BaRhF6 in R-3m
functional: DFT-PBEsol
average DOS within approximately ±0.2 eV of the Fermi level: 0.884 states/eV per atom
spin polarisation of the electronic states near the Fermi level: -97.16 %
maximum local spin moment: 0.662 Bohr magnetons

Ti3NbCoAl5 in P4mm, -2% uniaxial strain along [001]
functional: DFT-r2SCAN
average DOS within approximately ±0.2 eV of the Fermi level: 0.710 states/eV per atom

InAl3N3As in Cm, on the lattice of InAl3N3P
functional: WC
average DOS within approximately ±0.2 eV of the Fermi level: 0.138 states/eV per atom

Ge2Si5C in P3m1, at 12 GPa
functional: DFT-HSE06
average DOS within approximately ±0.2 eV of the Fermi level: 0.069 states/eV per atom

Rh5Pt4 in I4/mmm
functional: DFT-PBEsol
average DOS within approximately ±0.2 eV of the Fermi level: 1.705 states/eV per atom

Rh5Pt in P-62m, on the lattice of Pd5Pt
functional: r2SCAN+SOC
average DOS within approximately ±0.2 eV of the Fermi level: 1.897 states/eV per atom

TiPtNi2Si4 in Pm, -3% uniaxial strain along [001]
functional: WC
average DOS within approximately ±0.2 eV of the Fermi level: 0.568 states/eV per atom
E(ε) − E(0): 4.332 meV per atom
uniaxial stress (tension positive): -3.374 GPa

YPt2Ge2 in P4/nmm
functional: DFT-HSE06
average DOS within approximately ±0.2 eV of the Fermi level: 0.407 states/eV per atom

TaPtS2Se2 in P2/m, at 8 GPa
functional: OFR2
average DOS within approximately ±0.2 eV of the Fermi level: 0.568 states/eV per atom

D022 TaPd3 in I4/mmm, +0.8% uniaxial strain along [100]
functional: DFT-r2SCAN
average DOS within approximately ±0.2 eV of the Fermi level: 0.343 states/eV per atom
average v_F: 5.528 10⁵ m/s
E(ε) − E(0): 0.468 meV per atom
uniaxial stress (tension positive): 1.248 GPa

Pd3Ag2 in P4/mmm, +2% biaxial strain in the (001) plane
functional: DFT-r2SCAN
remark: doubtful
average DOS within approximately ±0.2 eV of the Fermi level: 0.784 states/eV per atom
E(ε) − E(0): 4.119 meV per atom

MgZrCo2 in Fm-3m, +1.5% biaxial strain in the (110) plane
functional: DFT-r2SCAN
average DOS within approximately ±0.2 eV of the Fermi level: 0.310 states/eV per atom
average v_F: 3.214 10⁵ m/s
E(ε) − E(0): 5.233 meV per atom
mean in-plane stress (negative in compression): 3.930 GPa